We ran SevenNet-0 (machine-learned potential) on ordered Sr2.5Ca0.5Ag2Zn (space group C2/m, no. 12) (at 8 GPa) and found that its cell volume per atom is 24.6 Å³/atom.

When MgZn2Ge3As6 (space group C2, no. 5) is calculated with r2SCAN (remark: without LO-TO splitting), the maximum zone-center phonon frequency (no LO-TO splitting) is 331 cm⁻¹.

When FrBe2BO3F2 (space group R32, no. 155) ((0001) biaxial strain, ε = -1%) is calculated with PBEsol, the static relative permittivity is 5.4.

When SnWO5 (space group Amm2) is calculated with MACE-MPA-0 (machine-learned potential) (remark: without LO-TO splitting), the maximum zone-center phonon frequency (no LO-TO splitting) is 838 cm⁻¹.

We ran GFN1-xTB (tight binding) on ordered Ge0.5Si0.5C (space group P-6m2, no. 187) ([1-100] axis strained uniaxially by +1.5%) (remark: doubtful: it relaxed to a cell whose proportions differ from the given one's by over 8%) and found that its E(ε) − E(0) is 3.868 meV atom⁻¹ and its σ (uniaxial, tension positive) is 4.545 GPa.

We ran PBEsol on MoP (space group P-6m2) (+1.6% uniaxial strain along [1-100]) and found that its lowest q = 0 optical phonon frequency ν_opt (minus sign if imaginary) is 404.8 cm⁻¹.

When ScCu4Al (space group F-43m, no. 216) is calculated with PBEsol (remark: without LO-TO splitting), the maximum zone-center phonon frequency (no LO-TO splitting) is 347 cm⁻¹.

We ran r2SCAN0 on SrAlGaB2O7 (space group R3, no. 146) (+3% biaxial strain parallel to (0001), zero out-of-plane strain) and found that its theoretical band gap Eg is 6.99 eV.

When TaTiHf4Si4 (space group P4/m, no. 83) is calculated with HSE03, the theoretical band gap Eg is 0.00 eV.

When Mg4IrCuGe2 (space group P-6m2) is calculated with MACE-MPA-0 (machine-learned potential), the cell volume per atom is 17.5 Å³/atom.

We ran PBEsol on Ta2TiMoP4 (space group P3m1, no. 156) (remark: doubtful) and found that its 300 K lattice-scattering resistivity in the basal plane is 59.95 μΩ cm, its phonon-limited resistivity along the c axis at 300 K is 56.15 μΩ cm, its electron-phonon coupling strength λ is 0.191 and its mean free path of electrons at 300 K is 6.585 nm.

When lithium niobate-type zinc metagermanate ([11-20] axis strained uniaxially by +2%) is calculated with r2SCAN, the lowest q = 0 optical phonon frequency ν_opt (minus sign if imaginary) is 123.7 cm⁻¹, the direction-averaged optical dielectric constant is 4.340 and the long-wavelength index of refraction (isotropic average) is 2.083.

We ran PET-OMat-S (machine-learned potential) on ordered MgGe0.5Si0.5 (space group Amm2, no. 38) and found that its formation energy from the elements is -0.04 eV per atom.

We ran r2SCAN+D3(BJ) on PtPdSe4 (space group C2/m) and found that its D(E) averaged from about 0.2 eV below to about 0.2 eV above EF is 0.305 states/eV per atom.

We ran r2SCAN on ZrNiCu (space group I4mm) (on the lattice of TiNiCu) and found that its mean nearest-neighbour (NN) spacing is 2.507 angstrom and its mean bond length between the Zr site and its 10 nearest neighbours is 2.582 angstrom.

When W2VSi2Ge (space group Cmmm, no. 65) (in the Ti2VSi2Ge lattice) is calculated with r2SCAN, the D(E) averaged from about 0.2 eV below to about 0.2 eV above EF is 0.632 states/eV per atom, the orientationally averaged unscreened plasma frequency is 6.814 eV and the orientationally averaged ρλ figure of merit is 6.946 10⁻¹⁶ Ω m².

We ran PBEsol on LiTlZrF6 (space group P312) and found that its elastic stiffness c13 is 17.99 GPa, its elastic stiffness c33 is 34.64 GPa, its elastic stiffness c44 is 11.15 GPa, its Voigt-Reuss-Hill Poisson ratio ν_VRH is 0.325, its polycrystalline longitudinal elastic wave velocity vl is 3.021 km s⁻¹ and its S-wave velocity of the polycrystalline material is 1.538 km s⁻¹.

When TiNiCuAl (space group F-43m, no. 216) is calculated with AM05, the cell volume per atom is 12.8 Å³/atom.

We ran PBEsol on MgGeZn2SO3 (space group Pmm2, no. 25) and found that its elastic Debye temperature θD is 266.3 K.

We ran rev-vdW-DF2 on SrGeNb2O8 (space group C2/m) (-1% biaxial strain in the (001) plane) and found that its theoretical smallest direct gap is 3.891 eV.

We ran PBEsol on ordered Hf0.25Zr0.75O2 (space group P2/m, no. 10) (remark: without LO-TO splitting) and found that its maximum zone-center phonon frequency (no LO-TO splitting) is 773 cm⁻¹.

We ran PET-OMat-S (machine-learned potential) on TiRuNiZn (space group Pmmm) and found that its Voigt–Reuss–Hill shear modulus is 78.41 GPa, its polycrystalline Young's modulus (Hill) is 205.6 GPa, its Voigt-Reuss-Hill Poisson ratio ν_VRH is 0.311, its polycrystalline longitudinal elastic wave velocity vl is 5.804 km s⁻¹, its S-wave velocity of the polycrystalline material is 3.039 km s⁻¹ and its elastic Debye temperature θD is 426.6 K.

We ran evGW@r2SCAN on ordered Rb0.5Cs0.5ScSe2 (space group P-6m2, no. 187) and found that its theoretical smallest direct gap is 4.176 eV.

We ran r2SCAN on CaAuAl6 (space group P4/mmm, no. 123) and found that its theoretical band gap Eg is 0.00 eV.

When In4Si3GeO14 (space group P1) is calculated with HSE06, the highest Gamma-point phonon wavenumber of the calculated cell is 1173 cm⁻¹.

When Mg4RhAg (space group P4/mmm, no. 123) is calculated with N12, the B0 is 67 GPa.

We ran PBEsol on Ca2PdSi (space group Amm2, no. 38) and found that its Voigt-Reuss-Hill Poisson ratio ν_VRH is 0.334, its polycrystalline longitudinal elastic wave velocity vl is 4.418 km s⁻¹, its S-wave velocity of the polycrystalline material is 2.203 km s⁻¹ and its elastic Debye temperature θD is 254.9 K.

We ran HSE06 on ZnIn2TiO6 (space group R3, no. 146) and found that its theoretical band gap Eg is 4.00 eV.

We ran rev-vdW-DF2 on rock salt zirconium carbide (remark: without LO-TO splitting) and found that its maximum zone-center phonon frequency (no LO-TO splitting) is 430 cm⁻¹. Measurements on it find a zone-centre TO phonon of 13 THz (zone-centre optical mode, TO and LO not distinguished).

We ran EAM (force field) on TaW5Mo2 (space group I4/mmm, no. 139) and found that its B0 is 278 GPa.

We ran PBEsol0 on Sr4SnS5 (space group R-3m, no. 166) and found that its lowest q = 0 optical phonon frequency ν_opt (minus sign if imaginary) is 25.42 cm⁻¹.

We ran rSCAN on Zr3VO (space group Pm-3m) and found that its D(E) averaged from about 0.2 eV below to about 0.2 eV above EF is 0.714 states/eV per atom.